Calculated properties

When Ba₂GeP₂ (P2₁/c) is calculated with HSE06 hybrid DFT, the atomic volume is 29.8 A^3/atom.
When Cu₂MgGeSe₄ (I4̄) is calculated with r2SCAN meta-GGA, the atomic volume is 22.6 A^3/atom.